Simulation summary

1. cubic ScHfGa4 intermetallic (F-43m, no. 216): AM05 D(E) averaged from about 0.2 eV below to about 0.2 eV above EF 0.360 states/eV per atom
2. rhombohedral CdMgZn2Ca2Ba (R3m, no. 160): DFT-LDA D(E) averaged from about 0.2 eV below to about 0.2 eV above EF 0.882 states/eV per atom
3. tetragonal LaNiO3 (lanthanum nickel oxide) (P4/mbm, no. 127): WC D(E) averaged from about 0.2 eV below to about 0.2 eV above EF 0.326 states/eV per atom, spin polarisation in the vicinity of the Fermi level -29.69 %, maximum local spin moment 0.332 μB
4. tetragonal VBBiO (P4/nmm, no. 129): r2SCAN meta-GGA D(E) averaged from about 0.2 eV below to about 0.2 eV above EF 0.341 states/eV per atom, spin polarisation in the vicinity of the Fermi level 17.56 %, maximum local spin moment 1.880 μB
5. cubic YAuZn4 intermetallic (F-43m, no. 216), keeping the YRhZn4 lattice: WC D(E) averaged from about 0.2 eV below to about 0.2 eV above EF 0.571 states/eV per atom
6. trigonal Fe8CoNi intermetallic (P3m1, no. 156): DFT (PBEsol) D(E) averaged from about 0.2 eV below to about 0.2 eV above EF 1.249 states/eV per atom, spin polarisation in the vicinity of the Fermi level -1.63 %, maximum local spin moment 1.373 μB
7. TaIr2 (P6422): DFT (PBEsol) D(E) averaged from about 0.2 eV below to about 0.2 eV above EF 0.926 states/eV per atom
8. orthorhombic Sr4Al5Cd intermetallic (Amm2, no. 38): DFT (PBEsol) D(E) averaged from about 0.2 eV below to about 0.2 eV above EF 0.663 states/eV per atom
9. orthorhombic Hf2Al intermetallic (Cmcm, no. 63): DFT (PBEsol) D(E) averaged from about 0.2 eV below to about 0.2 eV above EF 0.789 states/eV per atom, polycrystalline shear modulus in the Voigt-Reuss-Hill approximation 59.18 GPa, Young's modulus E in the Hill approximation 151.2 GPa, ν_VRH 0.278, polycrystalline longitudinal sound velocity 4.195 km/s, aggregate shear-wave velocity VS 2.328 km/s
10. orthorhombic Ag2Sn intermetallic (Cmcm, no. 63), keeping the Ag2Al lattice: DFT (PBEsol) D(E) averaged from about 0.2 eV below to about 0.2 eV above EF 0.220 states/eV per atom, polycrystalline shear modulus in the Voigt-Reuss-Hill approximation 46.23 GPa, Young's modulus E in the Hill approximation 129.2 GPa, ν_VRH 0.398, polycrystalline longitudinal sound velocity 4.855 km/s, aggregate shear-wave velocity VS 2.002 km/s
11. tetragonal Mg5Sn3 intermetallic (P4/mmm, no. 123): MS2 D(E) averaged from about 0.2 eV below to about 0.2 eV above EF 0.412 states/eV per atom
12. Hg7Al (Fm-3m), on the lattice of Au7Al: DFT (PBEsol) (remark: doubtful) D(E) averaged from about 0.2 eV below to about 0.2 eV above EF 0.258 states/eV per atom
13. orthorhombic Sr2Cr2O5 (strontium chromium oxide) (Pmmm, no. 47), keeping the Sr2Ti2O5 lattice: DFT-LDA D(E) averaged from about 0.2 eV below to about 0.2 eV above EF 0.683 states/eV per atom, spin polarisation in the vicinity of the Fermi level 85.30 %, maximum local spin moment 2.522 μB
14. MgCdZn2Se4 (I-4m2): r2SCAN meta-GGA D(E) averaged from about 0.2 eV below to about 0.2 eV above EF 0.152 states/eV per atom
15. tetragonal TiNbPd8 intermetallic (P4/m, no. 83): DFT (PBEsol) D(E) averaged from about 0.2 eV below to about 0.2 eV above EF 0.908 states/eV per atom
16. monoclinic V2Ti2Si2C (Cm, no. 8), P = 3 GPa: MS1 D(E) averaged from about 0.2 eV below to about 0.2 eV above EF 0.589 states/eV per atom